First-principles data

Q: What does r2SCAN+rVV10 give for (0001)-oriented wurtzite Zn0.67Mg0.33O between shorted (110)-oriented molybdenum electrodes (8 cation planes thick, ordered alloy with zigzag chains of the rarer cation, bcc Mo strained to fit the film, single domain, at the interface that the polarization points toward) (remark: not checked against measurements; the electrode is strained by up to 5.3%; an interface reacted; the film reconstructed here)?
A: The Mg(film)–Mo(electrode) contacts per unit interface area is 6.1 per nm², the shortest contact distance between film Mg and electrode Mo atoms is 2.85 Å and the interatomic distance averaged over Mg(film)···Mo(electrode) contacts is 3.10 Å.